Crystal & Space group & Case & Method & Remark & Result \\
\hline
α-cristobalite SiO2(101) with 4.9 single silanols per nm² & - & band of the O-H stretch of weakly hydrogen-bonded OH bonded to Si (the lower in wavenumber of 2 such; 2 modes per cell) at the reacting site before the step O-H* + SiMe2(NMe2)2 → O-SiMe2(NMe2)* + HNMe2, 1.6 nm² cell & r2SCAN+rVV10 & such values missed their lab check in r2SCAN+rVV10 & mean harmonic wavenumber weighted by IR intensity 3697 cm⁻¹; harmonic frequency with H replaced by D 2693 cm⁻¹ \\
cobalt aluminide (CoAl) & Pm$\bar{3}$m, No. 221 & Ar hopping between interstitial positions & r2SCAN + harmonic transition-state theory & not checked against measurements; run without spin, though r2SCAN would give the crystal moments; the small cell strains the interstitial, raising its energy; the small cell strains the saddle, raising its energy; most of the impurity would be trapped at vacancies, so a measured diffusivity would be lower & log10 of the diffusion coefficient in m²/s at 100 °C -10.5; log10 of the diffusion coefficient in m²/s at 400 °C -9.0; log10 of the diffusion coefficient in m²/s at 800 °C -8.3; activation energy for diffusion from the Arrhenius slope at 400 °C 0.25 eV; log₁₀[D₀/(m² s⁻¹)] at 400 °C -7.1 \\
gaseous SiHCl & - & name: chlorosilylene & binary-encounter-Bethe (BEB) theory on G0W0 levels//ωB97X-D3(BJ) & not checked against measurements & peak position of the electron-impact ionization cross section 60 eV \\
Ge(100)-(2×1), with one H on each dimer atom & - & band of the symmetric N-C stretch of CH3 bonded to N (one mode per cell) at the reacting site after the step Ge-H* + SiMe3(NMe2) → Ge-NMe2* + SiHMe3, 1.3 nm² cell & rev-vdW-DF2 & not checked against measurements; the product may have lower forms & IR band intensity per simulation cell (electric field along the surface normal) 18 km/mol \\
MoO(OH)$_2$Cl$_2$ + H$_2$O → MoO(OH)$_3$Cl + HCl (gas-phase protonolysis) & - & - & ωB97X-D3(BJ) & - & r(Mo–Cl) of the reacting bond in the first reactant 2.38 Å; first-reactant Mayer bond order for the Mo–Cl bond that undergoes reaction 0.87; q$_{Hirshfeld}$(Mo) in the first reactant 0.92 e; H–O interatomic distance for the bond undergoing reaction in the second reactant 0.96 Å; Mayer bond order in reactant 2 of the H–O bond involved in the reaction 1.00 \\
SiH$_2$Cl$_2$ adsorbed on Cl-precovered (8.9 nm⁻²) Si-terminated Mo$_3$Si(110) & - & in-plane cell area 1.35 nm² & RPBE//rev-vdW-DF2 & the same calculation in rev-vdW-DF2 missed its lab check on clean surfaces; it may split as it lands; an adsorbed state may be short-lived; it binds differently on the clean surface & ΔE$_{ads}$ relative to the clean surface (positive = weaker adsorption) 0.88 eV \\
dissociation of adsorbed SiCl$_4$ into adsorbed SiCl$_3$ and adsorbed Cl on the Si-terminated (111) surface of NiSi$_2$ precovered with 5.2 Cl per nm² & - & in-plane cell area 1.15 nm² & rev-vdW-DF2 & this method missed its lab check on clean surfaces' barriers & activation energy from the adsorbed reactant 1.30 eV; E$_{TS}$ − E(separately adsorbed products) 1.52 eV; E$_{TS}$ relative to the gas-phase reactant 0.76 eV \\
hydroxylated wurtzite ZnO(0001) (5.6 bridging OH/nm²) & - & C atom (bonded to 3 H and C; one of 2 alike) of intact adsorbed iPrOH, surface concentration Γ = 0.92 nm⁻² & PBEsol ΔSCF on r2SCAN+rVV10 geometries & the slab has an unscreened polarization field; the slab's own field lowers the top's lines by roughly 0.2 eV against the substrate's; at best metastable, as a reacted form is lower; a bond of the surface opens & BE(C 1s) relative to E$_{vac}$ of the surface prior to adsorption (single-line experimental calibration) 288.78 eV \\
gas-phase ion-pair formation e⁻ + Pt(CO)3(SMe2) → Pt(CO)3⁻ + Me2S⁺ + e⁻ & - & - & ωB97M-V//ωB97X-D3(BJ) & not checked against measurements & thermodynamic energy threshold E$_{thr}$ at 0 K 7.90 eV \\
the transition state for diffusion of P into the Al-terminated RuAl(100) surface & - & 1.4 P atoms/nm², between its most stable site on the surface and that 2.15 to 4.3 Å deep & rev-vdW-DF2 & the saddle leads to a state with a displaced host atom & frequency ν of the softer of the two P vibrations perpendicular to the diffusion path, host held fixed 442 cm⁻¹; higher frequency of the two P modes orthogonal to the reaction coordinate in a rigid host 501 cm⁻¹ \\
amorphous HfSiO4 & - & reaction Hf-O + CH3OH → Hf-OCH3 + H-O of one molecule with one Hf-O bond, at one 2.02 Å bond picked as typical, with the attacked Hf bonded to 6 O, and the leaving O to 3 Hf at angles of 113° and 147° to the bond & transition-state theory on r2SCAN+rVV10 & not checked against measurements; a learned potential made the glass; other bonds change too; may be several orders of magnitude too high; the search is unsure in glasses with a metal; includes the molecule's move from another atom, where it may react more easily; the attacked bond doesn't fully break; no tunnelling or back reaction & intrinsic rate constant at 25 °C with the molecule in place at the bond (log10 of the value in s⁻¹) 1.1 \\
pristine rhodium (111) substrate & - & surface Rh atom (bonded to 9 Rh, and to I of the adsorbate; 0.1 Å above the adsorbate-free surface's top heavy atom; one of 7 alike) beside intact adsorbed TiI4, surface concentration Γ = 1.01 nm⁻² & r2SCAN ΔSCF on r2SCAN+rVV10 geometries & its lab check passed, but had no case like this; partly dissociated, with a bond stretched by over 18%; at best metastable, as a reacted form is lower & Rh 3d5/2 BE (vs. E$_F$, one-point calibration to experiment) 306.85 eV; Rh 3d5/2 binding energy shift relative to the substrate peak -0.37 eV; Rh 3d5/2 core-level shift excluding final-state screening, relative to the same line of the substrate -0.45 eV; final-state contribution to the Rh 3d5/2 core-level shift relative to the substrate peak 0.08 eV \\
bare Co(0001) & - & C atom (in C6H15NSi; bonded to 3 H and C; one of 4 alike) of reacted SiH3(NiPr2) (split into C6H15NSi (on Co) and 2 × H (on Co)), coverage 1.19 per nm² & PBEsol ΔSCF on r2SCAN+rVV10 geometries & not checked against measurements; other products may be lower; the hole is probably overscreened in this small cell; a charge-transfer final state, so the main line may lie higher & C 1s CLS (reference: C bonded to 3 H and C in SiH$_3$(NiPr$_2$) gas, adsorbate-free surface WF added) -0.01 eV \\
self-standing TiO$_2$(010) film of 6 cationic layers derived from the bulk brookite structure & - & Miller indices referred to a 9.2 × 5.4 × 5.1 Å cell, 5 H$_2$O adsorbed per 47 Å² surface cell on each side & r2SCAN+rVV10 & not checked against measurements & surface stress σ$_s$ parallel to the 5.12 Å side of the cell (+ tensile, − compressive) -0.99 N/m; in-plane surface stress normal to the 5.12 Å lattice vector (positive = tensile) 0.76 N/m; absolute shear surface stress along the 5.12 Å lattice vector 0.19 N/m \\
the reaction Al(Me-amd)(CH3)* → Al(CH3)* + Me-amd* on Al/Cu-terminated θ-CuAl2(101) & - & Me-amd: N,N'-dimethylacetamidinate & harmonic transition-state theory on r2SCAN+rVV10//rev-vdW-DF2 & the same calculation in rev-vdW-DF2 missed its lab check on barriers & log10 of the forward rate coefficient in s⁻¹ at 200 °C 5.5; log10 of the forward rate coefficient in s⁻¹ at 300 °C 6.5; log10 of the forward rate coefficient in s⁻¹ at 400 °C 7.2; 300 °C reverse rate constant per site at unit coverages, log10(k/s⁻¹) 10.0 \\
β-silicon nitride & - & $\mathrm{Pd_{Si}}$, charge -2, spin 1, about Cs symmetry, nucleus: N with 2 Si at 1.65 Å and 1 Pd at 2.06 Å, 2.06 Å from the atom with the most spin & DFT-HSE06 & - & p-projected spin magnetization within the atom's PAW sphere 0.113 electrons \\